Simulation summary

- GaAl₃P₄ (P-43m), substitutional arsenic on the gallium site, ordered alloy: HSE06 zero-phonon line energy E_ZPL for capture of a hole by the defect with charge 0 1.33 eV, dFC (hole capture, initial charge state 0) 0.19 eV, average phonon energy for hole capture in charge state 0 44 meV, S (Huang–Rhys, lower bound) for h⁺ capture at q = 0 4.4, classical nonradiative hole-trapping barrier (defect charge 0 before capture) 1.72 eV, PL peak position for radiative hole capture by the 0 charge state 1.14 eV
- a bilayer of SnSSe (Se-Sn-S from the bottom) on HfSe2 sliding from AbC AcB to AbC BaC stacking, sites lettered from the bottom, anions in capitals, strained to a common lattice: rev-vdW-DF2 (remark: not checked against measurements) lattice constant a 3.746 Å, change in the electrostatic potential offset (upper vacuum plateau minus lower) -111.8 mV, switchable 2D sheet polarization (half the size of the change in dipole per area normal to the plane) 0.495 pC/m
- YAG (Y3Al5O12) (Ia-3d), Fe on Y's site: DD-RSH-CAM (remark: this method missed its lab check on levels) emission linewidth at room temperature for hole capture by the -1 charge state 0.76 eV
- amorphous Al2O3 on amorphous In3GaZn2O8, In atom (bonded to 6 O at 1.99 to 2.46 Å; 3.6 Å from the defect's centre; 6.6 Å into the amorphous In3GaZn2O8 from the other interface) at an O vacancy (charge +2; 6.8 Å into the amorphous In3GaZn2O8 from the interface) in a stack: PBEsol ΔSCF on HSE06 geometries (remark: atoms' shifts narrowly missed their lab check; one small model of the interface; includes a wider rearrangement of the stack; an unsure alignment) core-level shift (CLS) of In 3d from its mean binding energy inside the pristine (defect-free) amorphous In₃GaZn₂O₈ 0.23 eV, ΔE_init(In 3d) relative to the mean binding energy inside defect-free a-In₃GaZn₂O₈ 0.24 eV, ΔBE(In 3d), final-state component, w.r.t. avg. BE inside defect-free a-In₃GaZn₂O₈ -0.01 eV
- amorphous indium-zinc oxide (5:1 In:Zn), O atom (neighbours In at 2.08 Å (which has 5 O), In at 2.12 Å (5 O), In at 2.24 Å (6 O), In at 2.27 Å (6 O); 3.43 Å from the defect) at an O vacancy (charge +2; the missing O was bonded to 4 In; nearest metals In at 2.3 Å, In at 2.5 Å, In at 2.6 Å, In at 2.7 Å and Zn at 3.2 Å): LAK with a full core hole on r²SCAN geometries (remark: such values missed their lab check; a learned potential made the glass) O K-edge XAS onset shift vs. the same atom in the defect-free structure -0.45 eV, E_centroid(with defect) − E_centroid(without defect) for the same atom's O K-edge absorption 0.50 eV
- tantalum nitride (P-6m2), V_Ta–Cl complex, 6 N and 7 Ta around the chlorine atom: r²SCAN+rVV10 on rescaled r²SCAN geometries (remark: not checked against measurements; the small cell strains the interstitial, raising its energy) binding energy Eb between the vacancy and the Cl interstitial (zero-point vibrations omitted, positive if binding is favourable) 5.91 eV, Cl–vacancy binding energy (relative to interstitial Cl, positive for attraction, with r2SCAN ZPE correction) 5.94 eV
- baddeleyite-type hafnium oxide, sulfur–vacancy defect pair (S_O–Va_O), charge +1, spin 1/2, on the O site with 3 Hf at a mean 2.08 Å and the O site with 3 Hf at a mean 2.08 Å, about C1 symmetry, nucleus: Hf with 6 O at 2.03 to 2.24 Å and 1 S at 3.24 Å, 3.43 Å from the atom with the most spin: DD-PBE0 on HSE06 geometries (remark: hardly checked against measurements for such a metal; the orbital term is left out, and may be large; the isotropic part lacks core polarization) Hf-177 isotropic HFCC 126 MHz, axial part (A∥ − A_iso)/2 of the ¹⁷⁷Hf hyperfine tensor 9.59 MHz
- bixbyite In2O3 (Ia-3), Au on In's site, S6-symmetric In site, neutral: r²SCAN + T-matrix and Boltzmann transport (remark: this method missed its lab check) lattice thermal conductivity (LTC) with 1 × 10^17 defects/cm^3 at room temperature 13.4 W/m-K, lattice thermal conductivity κL (300 K, 1e18 defects/cm³) 13.4 W/m-K, κ_lat(300 K) at a defect concentration of 1×10¹⁹ cm⁻³ 13.2 W/m-K, phononic thermal conductivity at room temperature with 1 × 10²⁰ defects per cubic centimeter 11.8 W/m-K, phonon heat conductivity for 1 × 10²¹ defects per cubic centimeter at room temperature 7.46 W/m-K